{"formula": "Zn4Si3GeN8", "sg": "P1", "xc": "DFT (r2SCAN)", "lowest optical phonon at the zone centre (negative if imaginary) [cm⁻¹]": 141.2, "mean electronic relative permittivity": 4.943, "long-wavelength refractive index (mean over directions)": 2.223}
{"formula": "In4NPAs2", "sg": "P3m1", "case": "+3% biaxial strain parallel to (10-10), zero out-of-plane strain", "xc": "DFT (PBEsol)", "lowest optical phonon at the zone centre (negative if imaginary) [cm⁻¹]": 35.77}
{"formula": "MgIn3O", "sg": "Pm-3m", "xc": "DFT (r2SCAN)", "lowest optical phonon at the zone centre (negative if imaginary) [cm⁻¹]": -124.8}
{"formula": "quaternary Heusler MnCoNiSn", "sg": "F-43m", "case": "+1% isotropic strain within the (001) plane", "xc": "hybrid DFT (HSE06)", "lowest optical phonon at the zone centre (negative if imaginary) [cm⁻¹]": 181.9}
{"formula": "RhBr3", "sg": "C2/m", "case": "at 1 GPa", "xc": "r2SCAN+D3(BJ)", "lowest optical phonon at the zone centre (negative if imaginary) [cm⁻¹]": 78.71}
{"formula": "Hf2Ti2CN3", "sg": "Pmm2", "xc": "DFT (PBEsol)", "lowest optical phonon at the zone centre (negative if imaginary) [cm⁻¹]": 130.3}
{"formula": "SbNTe", "sg": "P21/c", "case": "+2% isotropic strain within the (001) plane", "xc": "PET-OMat-S+D3(BJ) (machine-learned potential)", "remark": "doubtful: it relaxed to a cell whose proportions differ from the given one's by over 8%", "lowest optical phonon at the zone centre (negative if imaginary) [cm⁻¹]": -40.47}
{"formula": "In4As3Bi", "sg": "P-43m", "xc": "DFT (PBEsol)", "lowest optical phonon at the zone centre (negative if imaginary) [cm⁻¹]": 35.43}